Task: estimate the rev-vdW-DF2 result for HfTaC2 (P4/mmm).
Answer: bulk modulus 295 GPa

Q: What does MACE-MPA-0 (machine-learned potential) give for Mn6ZnSnC2 (P4/mmm)?
A: The bulk modulus is 127 GPa.

Q: What does SevenNet-0 (machine-learned potential) give for Hf2MoN3 (P-3m1)?
A: The bulk modulus is 270 GPa.

Q: What does SevenNet-0 (machine-learned potential) give for KScZr2O6 (Pmm2)?
A: The bulk modulus is 105 GPa.

Task: estimate the MACE-MPA-0 (machine-learned potential) result for Mg4Sn2SiGeO12 (R3).
Answer: bulk modulus 182 GPa

Q: What does SevenNet-0 (machine-learned potential) give for zinc-blende gallium monoarsenide?
A: The bulk modulus is 58 GPa.
When it is measured, the bulk modulus is 78.4 GPa (zincblende).

Q: What does optB86b-vdW give for cubic aluminium arsenide?
A: The bulk modulus is 70 GPa.
As measured, AlAs (F-43m) has a bulk modulus of 77 GPa (zincblende).

Q: What does SevenNet-l3i5 (machine-learned potential) give for LaLuAl2O6 (Fm-3m)?
A: The bulk modulus is 200 GPa.

Task: estimate the PBE result for BaSc4Si3 (P4/mmm).
Answer: bulk modulus 59 GPa

Task: estimate the PBEsol result for ZnSnPAs (P3m1).
Answer: bulk modulus 62 GPa

Task: estimate the r2SCAN+rVV10 result for Cu3Au-type InPt3.
Answer: bulk modulus 229 GPa

Task: estimate the r2SCAN+rVV10 result for IrAl3 (Pm-3m).
Answer: bulk modulus 174 GPa